Simulation summary

Crystal, System, Method, Remark, Result
H-covered Ge(001)-2×1, "reaction PH3(g) + H* → PH2* + H2(g) (exchange with a surface group; the two bonds swap partners) at a surface Sn atom next to Ge, 2.56 nm² cell", transition-state theory on ωB97M-V//r2SCAN+rVV10, not checked against measurements, "log₁₀ of the rate of crossing the barrier from the gas, per free site, in s⁻¹, at p = 1 Torr and T = 300 °C -14.1; log₁₀ of the rate of crossing the barrier from the gas, per free site, in s⁻¹, at p = 1 Torr and T = 400 °C -11.5; log₁₀ of the rate of crossing the barrier from the gas, per free site, in s⁻¹, at p = 1 Torr and T = 500 °C -9.5; log k (base 10, s⁻¹) referenced to the adsorbed state, T = 300 °C -6.8; log k (base 10, s⁻¹) referenced to the adsorbed state, T = 400 °C -4.1"
reaction Al(dmap)(CH3)* → Al(CH3)* + dmap* on Cu(111), dmap: 1-dimethylamino-2-propoxide, harmonic transition-state theory on optB88-vdW//rev-vdW-DF2, the same calculation in rev-vdW-DF2 missed its lab check on barriers; the saddle has no imaginary mode on a rigid slab; DFT didn't follow the whole path, log10(k_f/s⁻¹) at 200 °C -3.8; log10(k_f/s⁻¹) at 300 °C -1.0; log10(k_f/s⁻¹) at 400 °C 1.1; log10 of the backward rate constant in site⁻¹ s⁻¹ at 300 °C and unit coverages 7.8